Simulation summary

When FeSi15H14 (P3) is calculated with hybrid DFT (HSE06), the computed minimum direct energy gap is 2.09 eV.